r²SCAN predicts that an O atom (bonded to 1 In and 3 Zn; 3.16 Å from the defect) at interstitial H (charge -1; as a hydroxyl; nearest metals Zn at 2.4 Å, Zn at 2.5 Å, Zn at 2.7 Å, Zn at 2.8 Å and Zn at 2.8 Å) in a-InZnO (In:Zn = 1:5) (remark: such values missed their lab check; a learned potential made the glass; it may ionize in a larger cell; metals trap two of the electrons, and in HSE06 such forms are almost never as stable as charge +1) has a ¹⁷O quadrupolar coupling constant C_Q of 1.52 MHz and a ηQ of 0.66.

LAK on r²SCAN geometries predicts that an O atom (bonded to 3 In and 1 Ga; 3.89 Å from the defect) at an O vacancy holding one H (charge +1; as H on metal; the missing O was bonded to 2 In and 1 Ga; nearest metals In at 1.9 Å, Ga at 2.0 Å, In at 2.5 Å, In at 3.4 Å and In at 3.4 Å) in a-InGaO (In:Ga = 2:1) (remark: such values missed their lab check; a learned potential made the glass) has a ¹⁷O quadrupolar coupling constant C_Q of -3.17 MHz.

r²SCAN predicts that an O atom (bonded to 1 In, 1 Ga and 1 Zn; 3.19 Å from the defect) at an O vacancy holding one H (charge -1; as H on metal; the missing O was bonded to 2 In and 2 Ga; nearest metals Ga at 1.6 Å, Ga at 1.7 Å, In at 2.5 Å, In at 2.9 Å and In at 3.5 Å) in amorphous In-Ga-Zn oxide (In:Ga:Zn = 3:2:1) (remark: such values missed their lab check; a learned potential made the glass; metals trap two of the electrons, and in HSE06 such forms are almost never as stable as charge +1; includes a lasting rearrangement of the glass) has a ¹⁷O quadrupolar coupling constant C_Q of 4.75 MHz and a ηQ of 0.27.

HSE06 on r²SCAN geometries gives an O atom (bonded to 2 In and 2 Zn; 3.09 Å from the defect) at an O vacancy holding two H (charge 0; as two H on metals; the missing O was bonded to 1 In and 2 Zn; nearest metals Zn at 2.0 Å, In at 2.1 Å, Zn at 2.3 Å, In at 3.4 Å and In at 3.4 Å) in a-InZnO (In:Zn = 2:1) (remark: such values missed their lab check; a learned potential made the glass; the sign means little, as η is near 1) a ¹⁷O quadrupolar coupling constant C_Q of 1.47 MHz.

HSE06 on r²SCAN geometries gives an O atom (bonded to 3 Ga at 1.81 to 1.94 Å) (the higher in coupling of 2 such) in a-InGaO (In:Ga = 1:5) (non-defective cell, melt-quench realization 3) (remark: such values missed their lab check; a learned potential made the glass) a ¹⁷O quadrupolar coupling constant C_Q of 6.55 MHz.

LAK on r²SCAN geometries predicts that an O atom (bonded to 3 In and 1 Ga; 3.78 Å from the defect) at an O vacancy holding two H (charge 0; as two H on metals; the missing O was bonded to 3 In and 1 Ga; nearest metals In at 2.1 Å, Ga at 2.2 Å, In at 2.3 Å, In at 2.4 Å and In at 3.3 Å) in a-InGaO (In:Ga = 3:1) (remark: such values missed their lab check; a learned potential made the glass) has a ¹⁷O quadrupolar coupling constant C_Q of 1.69 MHz.

r²SCAN predicts that an O atom (bonded to 1 Ga and 2 Zn; 3.79 Å from the defect) at an O vacancy holding two H (charge 0; as two H on metals; the missing O was bonded to 2 Ga and 1 Zn; nearest metals Zn at 1.7 Å, Ga at 2.3 Å, Ga at 2.3 Å, Zn at 3.4 Å and Ga at 3.4 Å) in amorphous Ga-Zn oxide (Ga:Zn = 1:2) (remark: such values missed their lab check; a learned potential made the glass) has a ¹⁷O quadrupolar coupling constant C_Q of 4.36 MHz and a ηQ of 0.31.

r²SCAN gives an O atom (bonded to 2 Ga and 1 Zn; 3.42 Å from the defect) at an O vacancy (charge 0; the missing O was bonded to 2 Ga and 1 Zn; nearest metals Ga at 1.5 Å, Ga at 1.7 Å, Zn at 2.5 Å, Ga at 3.5 Å and Ga at 3.8 Å) in a-GaZnO (Ga:Zn = 1:1) (remark: such values missed their lab check; a learned potential made the glass) a ¹⁷O quadrupolar coupling constant C_Q of 4.67 MHz and a ηQ of 0.69.